Calculated properties

When InTlBi₂ (space group P3m1) (at 3 GPa) is calculated with PBEsol, the density of states N(E) averaged over approximately E_F ± 0.2 eV is 0.101 states/eV per atom.